BiInS in #12, free-standing 2D crystal, 1-layer / PET-OMat-S+D3(BJ) (machine-learned potential) / cleavage energy E$_{cl}$ 0.40 J/m2
Ir6Zn5Ge in Cmmm, neutral Zn vacancy (site 2 of 3), 36-atom cell / r2SCAN+SOC / DOS within ~0.4 eV of E$_F$ 0.597 states/eV per atom
RhCoV$_6$ in #200 / PBEsol+DMFT / largest paramagnetic-state d-shell local moment at long times 0.176 μB / largest instantaneous d-electron local moment 1.880 μB / quasiparticle mass enhancement 1.308
Cu2GeS3 in Imm2 / GGA-PBEsol / E$_{form}$ -0.37 eV/atom; vs measured: Cu2GeS3 (Cc): formation enthalpy -226 kJ/mol (298 K, EMF)
Ag$_5$Pt$_3$ in #123, cadmium-on-silver substitution (site 2 of 3), substituted fraction x = 1/20 / r2SCAN+SOC (remark: doubtful) / DOS within ~0.4 eV of E$_F$ 0.648 states/eV per atom
Ag$_7$Au$_3$ in #12 / HSE / calculated energy band gap 0.00 eV
ordered Hf$_{0.5}$Zr$_{0.5}$Pd$_2$In in #187 / r²SCAN / cell parameter a 4.485 Å / c-axis lattice parameter 8.475 Å / theoretical density 10.41 g/cm³ / mean nearest-neighbor separation 2.740 Å / minimum nearest-neighbour distance 2.694 Å
Al$_9$NiMo$_2$ in #1, neutral nitrogen interstitial, simulation box of 36 atoms / optB88-vdW / DOS within ~0.4 eV of E$_F$ 0.388 states/eV per atom
BiCuSeTe in #166 / TM / hole effective mass (harmonic mean over directions) 0.234 m_e
ZrF$_4$ in #68, free-standing 2D crystal, 1-layer / HSE06+D3 / calculated lowest direct bandgap 7.932 eV
ordered Cs$_{0.5}$K$_{1.5}$AuSb in #6, neutral gold antisite on the cesium site, simulation box of 32 atoms / r2SCAN+D3(BJ) / calculated max. energy gap near E$_F$ 1.039 eV / calculated HOMO-LUMO energy gap ΔE$_{HL}$ 1.039 eV
FeTi$_3$N(110) slab in #63, 8.6 Å thick / optPBE-vdW / WF 3.30 eV
CrB-type YSi in Cmcm / r²SCAN / V/N 21.7 Å3/atom
ordered In$_{0.6}$Al$_{0.4}$P(100) slab in #5, 13.5 Å thick / MS0 / IP 4.80 eV
In$_5$NP$_4$ in #8, neutral indium-site vacancy (site 2 of 5), 30-atom cell, μ$_i$ = μ$_i$(pure element) / LAK (remark: doubtful: it includes the strain energy of another functional's geometry) / defect formation energy 4.67 eV
PtV$_4$(10$\bar{1}$1) slab in #166, 7.0 Å thick / GGA-PBEsol / surface formation energy 3.05 J/m2